Relaxed structures from a DFT study of the reaction N-AlCl2* + NH3 + NH3 → N-AlCl(NH2)* + NH3·HCl (co-reactant's ligand exchange; following N-H* + AlCl3 → N-AlCl2* + HCl; the grafted Al is bonded to one N and two NH2 of the surface) on AlN(10-10), with one NH2 on each top Al and one H on each top N

They can include metastable forms, forms that only their symmetry keeps from distorting, and reference structures, such as a clean host or a free molecule. Many lattices were held, and may come from another functional. Learned potentials proposed many of the starting structures, and made any amorphous part.

A slab (49 Al, 2 Cl, 35 H and 60 N atoms), relaxed in r2SCAN+rVV10 with the first 72 atoms held:
146
Lattice="10.556 0 0 -4.6852 8.7729 0 0 0 27.5" pbc="T T F"
H 1.182 0.505 6
H 3.92 1.971 6
H 6.657 3.428 6
H -1.161 4.895 6
H 1.577 6.352 6
H 4.315 7.818 6
H 2.739 0.37 6.476
H 5.476 1.83 6.475
H 8.215 3.294 6.476
H 0.396 4.754 6.476
H 3.135 6.218 6.476
H 5.872 7.679 6.476
N 1.778 0.233 6.77
N 4.515 1.695 6.77
N 7.253 3.156 6.77
N -0.566 4.62 6.77
N 2.173 6.081 6.771
N 4.91 7.544 6.77
H 8.093 1.277 7.665
H 0.274 2.738 7.665
H 3.012 4.201 7.665
H 5.75 5.662 7.665
H -2.068 7.125 7.665
H 0.67 8.586 7.665
Al 1.391 0.721 8.49
Al 4.128 2.183 8.49
Al 6.866 3.645 8.49
Al -0.952 5.107 8.49
Al 1.786 6.569 8.49
Al 4.524 8.031 8.49
N 8.298 0.921 8.608
N 0.48 2.384 8.607
N 3.218 3.846 8.607
N 5.956 5.308 8.607
N -1.863 6.77 8.607
N 0.875 8.232 8.607
N 3.023 0.95 9.423
N 5.761 2.412 9.423
N -2.057 3.875 9.423
N 0.681 5.337 9.423
N 3.418 6.799 9.423
N -4.4 8.261 9.423
Al 6.633 0.752 9.457
Al 9.371 2.214 9.457
Al 1.553 3.676 9.457
Al 4.29 5.138 9.457
Al 7.028 6.6 9.457
Al -0.79 8.062 9.457
Al 0.003 0.001 11.213
N 6.924 0.212 11.232
Al 2.741 1.463 11.213
N -0.894 1.674 11.232
Al 5.479 2.925 11.213
N 1.844 3.136 11.232
Al -2.339 4.387 11.213
N 4.581 4.598 11.232
Al 0.398 5.849 11.213
N -3.237 6.06 11.232
Al 3.136 7.311 11.213
N -0.499 7.522 11.232
Al 5.278 0.001 12.131
N 1.648 0.214 12.116
Al 8.016 1.463 12.131
N 4.386 1.676 12.116
Al 0.198 2.925 12.131
N 7.124 3.138 12.116
Al 2.936 4.387 12.131
N -0.694 4.6 12.116
Al 5.673 5.849 12.131
N 2.043 6.062 12.116
Al -2.145 7.311 12.131
N 4.781 7.524 12.116
Al 1.372 0.735 13.904
N 8.296 0.942 13.918
Al 4.109 2.193 13.908
N 0.477 2.408 13.916
Al 6.843 3.657 13.904
N 3.215 3.866 13.92
Al -0.971 5.117 13.908
N 5.949 5.33 13.916
Al 1.766 6.58 13.903
N -1.867 6.789 13.919
Al 4.504 8.04 13.908
N 0.871 8.255 13.917
Al 6.65 0.735 14.811
N 3.015 0.943 14.808
Al -1.167 2.196 14.817
N 5.756 2.407 14.808
Al 1.57 3.652 14.82
N 8.488 3.865 14.799
Al 4.307 5.115 14.82
N 0.681 5.331 14.807
Al 7.039 6.579 14.817
N 3.407 6.787 14.807
Al -0.778 8.042 14.811
N -4.402 8.257 14.799
Al 0.001 0.035 16.571
N 6.925 0.208 16.602
Al 2.753 1.49 16.595
N -0.878 1.688 16.602
Al 5.447 2.93 16.595
N 1.841 3.133 16.609
Al 8.187 4.406 16.571
N 4.589 4.601 16.609
Al 0.392 5.865 16.583
N 7.302 6.056 16.602
Al 3.124 7.324 16.583
N -0.493 7.521 16.601
Al 5.263 0.032 17.447
N 1.669 0.189 17.429
N 7.131 3.106 17.429
N -0.706 4.598 17.396
N 4.788 7.533 17.395
Al 8.05 1.431 17.531
N 4.379 1.686 17.475
Al 0.197 2.945 17.539
Al 2.974 4.318 17.534
Al 5.659 5.862 17.54
N 2.068 6.014 17.469
Al -2.135 7.267 17.53
H -0.865 4.989 18.339
H 4.551 7.882 18.339
H 1.534 0.452 18.412
H 6.988 3.364 18.413
H 1.897 6.334 18.428
N 8.394 0.847 19.229
N -1.841 6.657 19.229
N 0.401 2.786 19.329
N 3.337 3.638 19.261
N 5.676 5.605 19.33
N 0.617 8.732 19.312
Al 4.295 1.844 19.396
H 9.327 1.132 19.527
H -2.596 6.039 19.527
H 2.443 3.554 19.755
H 3.902 4.334 19.756
H 0.092 7.987 19.762
H 1.528 8.753 19.762
H 0.911 2.103 19.875
H -0.283 3.223 19.936
H 5.961 4.802 19.875
H 5.695 6.417 19.936
H 7.786 1.168 19.977
H -1.771 7.341 19.976
Cl 2.727 0.931 20.661
Cl 5.927 2.64 20.66

A slab (49 Al, 2 Cl, 41 H and 62 N atoms), relaxed in r2SCAN+rVV10 with the first 72 atoms held:
154
Lattice="10.556 0 0 -4.6852 8.7729 0 0 0 30" pbc="T T F"
H 1.182 0.505 6
H 3.919 1.971 6
H 6.657 3.428 6
H -1.161 4.895 6
H 1.577 6.352 6
H 4.315 7.818 6
H 2.739 0.37 6.476
H 5.476 1.83 6.475
H 8.215 3.294 6.476
H 0.396 4.754 6.475
H 3.135 6.218 6.476
H 5.872 7.679 6.476
N 1.778 0.233 6.77
N 4.515 1.695 6.77
N 7.253 3.156 6.771
N -0.566 4.62 6.77
N 2.173 6.081 6.771
N 4.91 7.544 6.77
H 8.093 1.277 7.665
H 0.274 2.738 7.665
H 3.012 4.201 7.665
H 5.75 5.662 7.665
H -2.068 7.125 7.665
H 0.67 8.586 7.665
Al 1.391 0.721 8.49
Al 4.128 2.183 8.49
Al 6.866 3.645 8.49
Al -0.952 5.107 8.49
Al 1.786 6.569 8.49
Al 4.524 8.031 8.49
N 8.298 0.921 8.607
N 0.48 2.384 8.607
N 3.218 3.846 8.607
N 5.956 5.308 8.607
N -1.863 6.77 8.607
N 0.875 8.232 8.607
N 3.023 0.95 9.423
N 5.761 2.412 9.423
N -2.057 3.875 9.423
N 0.681 5.337 9.423
N 3.418 6.799 9.423
N -4.4 8.261 9.423
Al 6.633 0.752 9.457
Al 9.371 2.214 9.457
Al 1.553 3.676 9.457
Al 4.29 5.138 9.457
Al 7.028 6.6 9.457
Al -0.79 8.062 9.457
Al 0.003 0.001 11.213
N 6.924 0.212 11.232
Al 2.741 1.463 11.213
N -0.894 1.674 11.232
Al 5.479 2.925 11.213
N 1.843 3.136 11.232
Al -2.339 4.387 11.213
N 4.581 4.598 11.232
Al 0.398 5.849 11.213
N -3.237 6.06 11.232
Al 3.136 7.311 11.213
N -0.499 7.522 11.232
Al 5.278 0.001 12.131
N 1.648 0.213 12.116
Al 8.016 1.463 12.131
N 4.386 1.676 12.116
Al 0.198 2.925 12.131
N 7.124 3.138 12.116
Al 2.936 4.387 12.131
N -0.694 4.6 12.116
Al 5.673 5.849 12.131
N 2.043 6.062 12.116
Al -2.145 7.311 12.131
N 4.781 7.524 12.116
Al 1.372 0.736 13.902
N 8.294 0.941 13.917
Al 4.109 2.193 13.907
N 0.476 2.408 13.913
Al 6.844 3.656 13.905
N 3.216 3.867 13.918
Al -0.969 5.119 13.908
N 5.948 5.329 13.917
Al 1.766 6.58 13.906
N -1.867 6.789 13.917
Al 4.502 8.04 13.907
N 0.871 8.254 13.917
Al 6.649 0.733 14.813
N 3.015 0.941 14.803
Al -1.169 2.196 14.811
N 5.756 2.407 14.808
Al 1.568 3.656 14.814
N -2.065 3.868 14.8
Al 4.306 5.115 14.823
N 0.679 5.335 14.814
Al 7.04 6.578 14.812
N 3.408 6.788 14.812
Al -0.778 8.041 14.81
N -4.402 8.254 14.794
Al -0.003 0.033 16.563
N 6.922 0.203 16.605
Al 2.75 1.497 16.586
N -0.886 1.679 16.59
Al 5.443 2.93 16.595
N 1.838 3.137 16.593
Al 8.192 4.406 16.574
N 4.585 4.602 16.615
Al 0.399 5.867 16.599
N 7.305 6.056 16.598
Al 3.122 7.32 16.593
N -0.496 7.52 16.601
Al 5.258 0.035 17.447
N 1.666 0.196 17.419
N 7.129 3.109 17.42
N -0.699 4.593 17.41
N 4.794 7.53 17.403
Al 8.044 1.433 17.524
N 4.373 1.689 17.47
Al 0.197 2.92 17.529
Al 2.963 4.315 17.533
Al 5.664 5.854 17.535
N 2.07 6.014 17.484
Al -2.141 7.276 17.516
H 4.583 7.893 18.344
H 1.528 0.468 18.398
H 6.995 3.362 18.406
H -0.828 4.909 18.379
H 1.949 6.321 18.459
N 8.367 0.908 19.246
N 0.311 2.646 19.3
N 3.315 3.62 19.259
N 5.696 5.58 19.333
N -1.894 6.761 19.257
N 0.541 8.734 19.312
Al 4.268 1.82 19.402
H 9.226 1.388 19.544
H -2.493 5.987 19.533
H -0.042 7.985 19.685
H 0.836 1.947 19.807
H 2.429 3.545 19.765
H 3.882 4.3 19.77
H 5.961 4.737 19.832
H 1.417 8.667 19.821
H 7.672 1.23 19.917
H 0.255 3.474 19.9
H 6.008 6.367 19.892
H -2.037 7.479 19.965
H 3.42 7.896 20.253
H 3.897 6.347 20.373
H -0.34 5.884 20.457
N 3.127 6.977 20.61
Cl 2.71 0.951 20.724
Cl 5.883 2.63 20.689
H 1.281 5.929 20.74
N 0.448 5.34 20.815
H 3.116 7.052 21.623
H 0.281 5.187 21.804

A slab (49 Al, 2 Cl, 41 H and 62 N atoms), relaxed in r2SCAN+rVV10 with the first 72 atoms held:
154
Lattice="10.556 0 0 -4.6852 8.7729 0 0 0 30" pbc="T T F"
H 1.182 0.505 6
H 3.919 1.971 6
H 6.657 3.428 6
H -1.161 4.895 6
H 1.577 6.352 6
H 4.315 7.818 6
H 2.739 0.37 6.476
H 5.476 1.83 6.475
H 8.215 3.294 6.476
H 0.396 4.754 6.476
H 3.135 6.218 6.476
H 5.872 7.679 6.476
N 1.778 0.233 6.77
N 4.515 1.695 6.77
N 7.253 3.156 6.771
N -0.566 4.62 6.77
N 2.173 6.081 6.771
N 4.91 7.544 6.77
H 8.093 1.277 7.665
H 0.274 2.738 7.665
H 3.012 4.201 7.665
H 5.75 5.662 7.665
H -2.068 7.125 7.665
H 0.67 8.586 7.665
Al 1.391 0.721 8.49
Al 4.128 2.183 8.49
Al 6.866 3.645 8.49
Al -0.952 5.107 8.49
Al 1.786 6.569 8.49
Al 4.524 8.031 8.49
N 8.298 0.921 8.607
N 0.48 2.384 8.607
N 3.218 3.846 8.607
N 5.956 5.308 8.607
N -1.863 6.77 8.607
N 0.875 8.232 8.607
N 3.023 0.95 9.423
N 5.761 2.412 9.423
N -2.057 3.875 9.423
N 0.681 5.337 9.423
N 3.418 6.799 9.423
N -4.4 8.261 9.423
Al 6.633 0.752 9.457
Al 9.371 2.214 9.457
Al 1.553 3.676 9.457
Al 4.29 5.138 9.457
Al 7.028 6.6 9.457
Al -0.79 8.062 9.457
Al 0.003 0.001 11.213
N 6.924 0.212 11.232
Al 2.741 1.463 11.213
N -0.894 1.674 11.232
Al 5.479 2.925 11.213
N 1.843 3.136 11.232
Al -2.339 4.387 11.213
N 4.581 4.598 11.232
Al 0.398 5.849 11.213
N -3.237 6.06 11.232
Al 3.136 7.311 11.213
N -0.499 7.522 11.232
Al 5.278 0.001 12.131
N 1.648 0.213 12.116
Al 8.016 1.463 12.131
N 4.386 1.676 12.116
Al 0.198 2.925 12.131
N 7.124 3.138 12.116
Al 2.936 4.387 12.131
N -0.694 4.6 12.116
Al 5.673 5.849 12.131
N 2.043 6.062 12.116
Al -2.145 7.311 12.131
N 4.781 7.524 12.116
Al 1.379 0.737 13.903
N 8.287 0.94 13.924
Al 4.108 2.193 13.911
N 0.482 2.409 13.914
Al 6.837 3.652 13.904
N 3.215 3.867 13.923
Al -0.966 5.122 13.903
N 5.944 5.326 13.916
Al 1.765 6.582 13.9
N -1.86 6.796 13.924
Al 4.497 8.039 13.904
N 0.871 8.255 13.919
Al 6.638 0.735 14.827
N 3.021 0.949 14.816
Al -1.166 2.198 14.804
N 5.747 2.407 14.817
Al 1.572 3.652 14.826
N -2.064 3.865 14.77
Al 4.306 5.112 14.829
N 0.685 5.335 14.804
Al 7.037 6.58 14.805
N 3.401 6.786 14.807
Al -0.771 8.051 14.826
N -4.404 8.253 14.77
Al 0.004 0.033 16.533
Al 8.187 4.403 16.533
N 6.895 0.205 16.63
Al 2.761 1.485 16.615
N -0.866 1.688 16.585
Al 5.445 2.92 16.617
N 1.842 3.129 16.619
N 4.589 4.599 16.628
Al 0.402 5.881 16.577
N 7.295 6.047 16.587
Al 3.104 7.326 16.58
N -0.474 7.544 16.629
N -0.71 4.611 17.347
N 4.778 7.546 17.35
N 1.665 0.155 17.375
N 7.162 3.091 17.371
Al 5.236 0.082 17.521
Al 8.067 1.419 17.513
Al 0.186 2.964 17.52
Al 5.648 5.886 17.52
N 2.073 6.002 17.479
Al -2.133 7.246 17.513
N 4.358 1.726 17.555
Al 2.978 4.299 17.55
H -0.851 4.991 18.295
H 4.548 7.878 18.3
H 1.528 0.417 18.36
H 7.021 3.345 18.358
H 1.895 6.321 18.436
N 8.452 0.767 19.195
N -1.793 6.56 19.191
N 0.346 2.935 19.333
N 3.308 3.657 19.321
N 5.248 0.076 19.45
H 9.419 0.959 19.45
H -2.438 5.818 19.45
N 5.609 5.772 19.352
Al 4.264 1.902 19.596
H 6.186 0.069 19.85
H -0.439 3.329 19.842
H 2.382 3.6 19.766
H 3.842 4.379 19.811
H 5.924 6.64 19.781
H 0.726 2.18 19.89
H 6.057 5.014 19.856
H 0.063 8.065 19.867
H 7.923 1.185 19.953
H -1.848 7.215 19.963
Cl 2.298 0.664 20.308
Cl 6.373 2.875 20.297
H 4.468 5.687 21.271
N 4.14 2.225 21.707
H 4.165 3.238 21.902
H 3.292 1.841 22.113
N 4.041 5.308 22.121
H 4.938 1.821 22.186
H 3.126 5.743 22.202
H 4.592 5.655 22.9

A slab (49 Al, 2 Cl, 41 H and 62 N atoms), relaxed in r2SCAN+rVV10 with the first 72 atoms held:
154
Lattice="10.556 0 0 -4.6852 8.7729 0 0 0 30" pbc="T T F"
H 1.182 0.505 6
H 3.919 1.971 6
H 6.657 3.428 6
H -1.161 4.895 6
H 1.577 6.352 6
H 4.315 7.818 6
H 2.739 0.37 6.476
H 5.476 1.83 6.475
H 8.215 3.294 6.476
H 0.396 4.754 6.476
H 3.135 6.218 6.476
H 5.872 7.679 6.476
N 1.778 0.233 6.77
N 4.515 1.695 6.77
N 7.253 3.156 6.771
N -0.566 4.62 6.77
N 2.173 6.081 6.771
N 4.91 7.544 6.77
H 8.093 1.277 7.665
H 0.274 2.738 7.665
H 3.012 4.201 7.665
H 5.75 5.662 7.665
H -2.068 7.125 7.665
H 0.67 8.586 7.665
Al 1.391 0.721 8.49
Al 4.128 2.183 8.49
Al 6.866 3.645 8.49
Al -0.952 5.107 8.49
Al 1.786 6.569 8.49
Al 4.524 8.031 8.49
N 8.298 0.921 8.607
N 0.48 2.384 8.607
N 3.218 3.846 8.607
N 5.956 5.308 8.607
N -1.863 6.77 8.607
N 0.875 8.232 8.607
N 3.023 0.95 9.423
N 5.761 2.412 9.423
N -2.057 3.875 9.423
N 0.681 5.337 9.423
N 3.418 6.799 9.423
N -4.4 8.261 9.423
Al 6.633 0.752 9.457
Al 9.371 2.214 9.457
Al 1.553 3.676 9.457
Al 4.29 5.138 9.457
Al 7.028 6.6 9.457
Al -0.79 8.062 9.457
Al 0.003 0.001 11.213
N 6.924 0.212 11.232
Al 2.741 1.463 11.213
N -0.894 1.674 11.232
Al 5.479 2.925 11.213
N 1.843 3.136 11.232
Al -2.339 4.387 11.213
N 4.581 4.598 11.232
Al 0.398 5.849 11.213
N -3.237 6.06 11.232
Al 3.136 7.311 11.213
N -0.499 7.522 11.232
Al 5.278 0.001 12.131
N 1.648 0.213 12.116
Al 8.016 1.463 12.131
N 4.386 1.676 12.116
Al 0.198 2.925 12.131
N 7.124 3.138 12.116
Al 2.936 4.387 12.131
N -0.694 4.6 12.116
Al 5.673 5.849 12.131
N 2.043 6.062 12.116
Al -2.145 7.311 12.131
N 4.781 7.524 12.116
Al 1.38 0.737 13.903
N 8.287 0.94 13.925
Al 4.108 2.193 13.91
N 0.483 2.409 13.914
Al 6.836 3.651 13.903
N 3.215 3.867 13.923
Al -0.966 5.122 13.903
N 5.944 5.326 13.915
Al 1.765 6.582 13.899
N -1.86 6.796 13.924
Al 4.497 8.039 13.903
N 0.871 8.255 13.92
Al 6.638 0.735 14.827
N 3.021 0.949 14.816
Al -1.166 2.199 14.803
N 5.746 2.406 14.818
Al 1.572 3.652 14.825
N -2.064 3.865 14.769
Al 4.305 5.112 14.828
N 0.685 5.335 14.804
Al 7.037 6.58 14.803
N 3.401 6.786 14.807
Al -0.771 8.052 14.825
N -4.404 8.253 14.769
Al 0.004 0.033 16.531
Al 8.185 4.403 16.531
N 6.896 0.205 16.632
Al 2.761 1.485 16.615
N -0.864 1.689 16.584
Al 5.444 2.92 16.617
N 1.843 3.129 16.619
N 4.588 4.599 16.628
Al 0.402 5.882 16.576
N 7.294 6.047 16.585
Al 3.105 7.325 16.58
N -0.474 7.545 16.629
N -0.711 4.613 17.345
N 4.778 7.546 17.349
N 1.665 0.154 17.372
N 7.161 3.092 17.37
Al 5.236 0.082 17.522
Al 8.068 1.421 17.511
Al 0.187 2.966 17.518
Al 5.647 5.886 17.517
N 2.073 6.002 17.48
Al -2.133 7.245 17.511
N 4.357 1.726 17.556
Al 2.978 4.299 17.552
H -0.849 4.988 18.295
H 4.547 7.885 18.297
H 1.527 0.417 18.358
H 7.022 3.344 18.358
H 1.893 6.323 18.436
N 8.466 0.772 19.19
N -1.794 6.565 19.193
N 0.347 2.948 19.332
N 3.315 3.661 19.325
N 5.611 5.764 19.348
H 9.425 1.002 19.446
H -2.43 5.812 19.447
N 5.242 0.073 19.45
Al 4.263 1.902 19.597
H -0.435 3.348 19.84
H 2.392 3.613 19.776
H 3.857 4.387 19.802
H 6.077 5.008 19.839
H 5.921 6.634 19.777
H 6.175 0.057 19.859
H 7.919 1.162 19.95
H 0.73 2.198 19.893
H 0.048 8.062 19.859
H -1.87 7.222 19.962
Cl 2.287 0.669 20.302
Cl 6.377 2.868 20.299
H 4.603 5.603 21.329
N 4.147 2.198 21.703
H 4.229 3.203 21.928
H 3.282 1.846 22.1
H 4.922 1.736 22.17
N 4.296 5.22 22.226
H 3.49 5.764 22.516
H 5.036 5.424 22.89

A slab (49 Al, 2 Cl, 41 H and 62 N atoms), relaxed in r2SCAN+rVV10 with the first 72 atoms held:
154
Lattice="10.556 0 0 -4.6852 8.7729 0 0 0 30" pbc="T T F"
H 1.182 0.505 6
H 3.919 1.971 6
H 6.657 3.428 6
H -1.161 4.895 6
H 1.577 6.352 6
H 4.315 7.818 6
H 2.739 0.37 6.476
H 5.476 1.83 6.475
H 8.215 3.294 6.476
H 0.396 4.754 6.476
H 3.135 6.218 6.476
H 5.872 7.679 6.476
N 1.778 0.233 6.77
N 4.515 1.695 6.77
N 7.253 3.156 6.771
N -0.566 4.62 6.77
N 2.173 6.081 6.771
N 4.91 7.544 6.77
H 8.093 1.277 7.665
H 0.274 2.738 7.665
H 3.012 4.201 7.665
H 5.75 5.662 7.665
H -2.068 7.125 7.665
H 0.67 8.586 7.665
Al 1.391 0.721 8.49
Al 4.128 2.183 8.49
Al 6.866 3.645 8.49
Al -0.952 5.107 8.49
Al 1.786 6.569 8.49
Al 4.524 8.031 8.49
N 8.298 0.921 8.607
N 0.48 2.384 8.607
N 3.218 3.846 8.607
N 5.956 5.308 8.607
N -1.863 6.77 8.607
N 0.875 8.232 8.607
N 3.023 0.95 9.423
N 5.761 2.412 9.423
N -2.057 3.875 9.423
N 0.681 5.337 9.423
N 3.418 6.799 9.423
N -4.4 8.261 9.423
Al 6.633 0.752 9.457
Al 9.371 2.214 9.457
Al 1.553 3.676 9.457
Al 4.29 5.138 9.457
Al 7.028 6.6 9.457
Al -0.79 8.062 9.457
Al 0.003 0.001 11.213
N 6.924 0.212 11.232
Al 2.741 1.463 11.213
N -0.894 1.674 11.232
Al 5.479 2.925 11.213
N 1.843 3.136 11.232
Al -2.339 4.387 11.213
N 4.581 4.598 11.232
Al 0.398 5.849 11.213
N -3.237 6.06 11.232
Al 3.136 7.311 11.213
N -0.499 7.522 11.232
Al 5.278 0.001 12.131
N 1.648 0.213 12.116
Al 8.016 1.463 12.131
N 4.386 1.676 12.116
Al 0.198 2.925 12.131
N 7.124 3.138 12.116
Al 2.936 4.387 12.131
N -0.694 4.6 12.116
Al 5.673 5.849 12.131
N 2.043 6.062 12.116
Al -2.145 7.311 12.131
N 4.781 7.524 12.116
Al 1.371 0.735 13.903
N 8.295 0.942 13.917
Al 4.111 2.193 13.909
N 0.476 2.407 13.915
Al 6.843 3.657 13.906
N 3.216 3.867 13.918
Al -0.971 5.117 13.908
N 5.949 5.33 13.917
Al 1.763 6.58 13.904
N -1.867 6.788 13.916
Al 4.503 8.04 13.907
N 0.872 8.256 13.915
Al 6.649 0.736 14.811
N 3.015 0.942 14.804
Al -1.169 2.195 14.815
N 5.757 2.41 14.816
Al 1.57 3.653 14.815
N 8.489 3.866 14.801
Al 4.308 5.115 14.821
N 0.678 5.33 14.811
Al -3.514 6.578 14.817
N 3.405 6.787 14.806
Al -0.778 8.041 14.806
N -4.402 8.254 14.796
Al -0.002 0.03 16.568
N 6.922 0.208 16.6
Al 2.75 1.487 16.589
N -0.884 1.681 16.597
Al 5.447 2.937 16.606
N 1.845 3.131 16.597
Al 8.187 4.402 16.576
N 4.588 4.607 16.611
Al 0.386 5.869 16.59
N 7.31 6.055 16.605
Al 3.12 7.322 16.581
N -0.493 7.525 16.589
Al 5.259 0.035 17.443
N 1.666 0.188 17.427
N 7.13 3.104 17.448
N -0.706 4.593 17.402
N 4.783 7.528 17.393
Al 8.047 1.426 17.53
N 4.372 1.691 17.479
Al 0.208 2.931 17.528
Al 2.966 4.313 17.531
Al 5.669 5.866 17.539
N 2.065 6.012 17.471
Al -2.129 7.269 17.542
H 4.549 7.896 18.332
H 1.501 0.469 18.4
H 7.108 3.415 18.429
H -0.841 4.851 18.386
H 1.887 6.329 18.429
N 8.396 0.805 19.224
N 0.439 2.746 19.296
N 3.421 3.681 19.256
N 5.678 5.58 19.346
N -1.762 6.886 19.274
N 0.604 8.75 19.312
Al 4.28 1.849 19.395
H 9.305 1.178 19.51
H 4.108 4.377 19.608
H -0.017 8 19.65
H -1.931 5.97 19.687
H 1.043 2.137 19.829
H 6.453 5.075 19.78
H 5.658 6.47 19.84
H 1.505 8.64 19.769
H -0.275 3.12 19.919
H 2.604 3.695 19.869
H 7.792 1.109 19.98
H -2.072 7.557 19.969
H 6.487 2.803 20.551
Cl 8.235 3.943 20.688
Cl 2.744 1.017 20.758
N 5.537 2.433 20.767
H 5.689 1.637 21.383
H 5.164 3.19 21.384
H 4.881 5.527 21.92
H 6.267 4.812 22.378
N 5.252 4.75 22.456
H 5.006 4.901 23.428

A slab (49 Al, 2 Cl, 41 H and 62 N atoms), relaxed in r2SCAN+rVV10 with the first 72 atoms held:
154
Lattice="10.556 0 0 -4.6852 8.7729 0 0 0 30" pbc="T T F"
H 1.182 0.505 6
H 3.919 1.971 6
H 6.657 3.428 6
H -1.161 4.895 6
H 1.577 6.352 6
H 4.315 7.818 6
H 2.739 0.37 6.476
H 5.476 1.83 6.475
H 8.215 3.294 6.476
H 0.396 4.754 6.476
H 3.135 6.218 6.476
H 5.872 7.679 6.476
N 1.778 0.233 6.77
N 4.515 1.695 6.77
N 7.253 3.156 6.771
N -0.566 4.62 6.77
N 2.173 6.081 6.771
N 4.91 7.544 6.77
H 8.093 1.277 7.665
H 0.274 2.738 7.665
H 3.012 4.201 7.665
H 5.75 5.662 7.665
H -2.068 7.125 7.665
H 0.67 8.586 7.665
Al 1.391 0.721 8.49
Al 4.128 2.183 8.49
Al 6.866 3.645 8.49
Al -0.952 5.107 8.49
Al 1.786 6.569 8.49
Al 4.524 8.031 8.49
N 8.298 0.921 8.607
N 0.48 2.384 8.607
N 3.218 3.846 8.607
N 5.956 5.308 8.607
N -1.863 6.77 8.607
N 0.875 8.232 8.607
N 3.023 0.95 9.423
N 5.761 2.412 9.423
N -2.057 3.875 9.423
N 0.681 5.337 9.423
N 3.418 6.799 9.423
N -4.4 8.261 9.423
Al 6.633 0.752 9.457
Al 9.371 2.214 9.457
Al 1.553 3.676 9.457
Al 4.29 5.138 9.457
Al 7.028 6.6 9.457
Al -0.79 8.062 9.457
Al 0.003 0.001 11.213
N 6.924 0.212 11.232
Al 2.741 1.463 11.213
N -0.894 1.674 11.232
Al 5.479 2.925 11.213
N 1.843 3.136 11.232
Al -2.339 4.387 11.213
N 4.581 4.598 11.232
Al 0.398 5.849 11.213
N -3.237 6.06 11.232
Al 3.136 7.311 11.213
N -0.499 7.522 11.232
Al 5.278 0.001 12.131
N 1.648 0.213 12.116
Al 8.016 1.463 12.131
N 4.386 1.676 12.116
Al 0.198 2.925 12.131
N 7.124 3.138 12.116
Al 2.936 4.387 12.131
N -0.694 4.6 12.116
Al 5.673 5.849 12.131
N 2.043 6.062 12.116
Al -2.145 7.311 12.131
N 4.781 7.524 12.116
Al 1.371 0.735 13.903
N 8.295 0.942 13.917
Al 4.111 2.193 13.909
N 0.476 2.407 13.915
Al 6.843 3.657 13.906
N 3.216 3.867 13.918
Al -0.971 5.117 13.908
N 5.95 5.33 13.917
Al 1.763 6.58 13.904
N -1.867 6.788 13.916
Al 4.503 8.04 13.907
N 0.872 8.255 13.915
Al 6.649 0.736 14.81
N 3.016 0.942 14.803
Al -1.169 2.195 14.814
N 5.757 2.41 14.816
Al 1.569 3.653 14.814
N 8.489 3.867 14.801
Al 4.308 5.115 14.821
N 0.678 5.331 14.812
Al -3.514 6.578 14.818
N 3.405 6.786 14.806
Al -0.778 8.041 14.806
N -4.402 8.254 14.796
Al -0.002 0.031 16.567
N 6.922 0.208 16.598
Al 2.751 1.488 16.589
N -0.884 1.681 16.596
Al 5.448 2.937 16.606
N 1.844 3.131 16.595
Al 8.187 4.402 16.575
N 4.588 4.607 16.611
Al 0.386 5.869 16.592
N 7.31 6.055 16.606
Al 3.119 7.323 16.581
N -0.493 7.524 16.59
Al 5.26 0.035 17.441
N 1.666 0.19 17.427
N 7.13 3.103 17.446
N -0.707 4.594 17.404
N 4.782 7.529 17.393
Al 8.047 1.426 17.528
N 4.373 1.69 17.478
Al 0.207 2.93 17.528
Al 2.966 4.313 17.526
Al 5.668 5.866 17.539
N 2.066 6.012 17.473
Al -2.13 7.27 17.544
H 4.546 7.89 18.332
H 1.5 0.471 18.4
H 7.114 3.411 18.43
H -0.845 4.851 18.388
H 1.893 6.327 18.433
N 8.386 0.804 19.224
N 3.417 3.677 19.25
N 0.439 2.745 19.297
N -1.77 6.891 19.277
N 0.606 8.752 19.311
Al 4.285 1.845 19.395
N 5.671 5.597 19.351
H 9.304 1.153 19.509
H 4.092 4.377 19.609
H -1.947 5.978 19.694
H -0.007 7.999 19.654
H 1.037 2.128 19.828
H 6.432 5.063 19.779
H 5.72 6.498 19.823
H 1.512 8.653 19.762
H -0.286 3.105 19.915
H 2.593 3.682 19.853
H 7.792 1.146 19.973
H -2.063 7.569 19.973
H 6.472 2.834 20.573
Cl 8.219 3.943 20.667
Cl 2.75 1.029 20.771
N 5.527 2.44 20.774
H 5.688 1.646 21.391
H 5.109 3.185 21.38
H 4.691 5.433 21.632
N 4.879 4.75 22.36
H 5.833 4.92 22.665
H 4.262 4.937 23.141
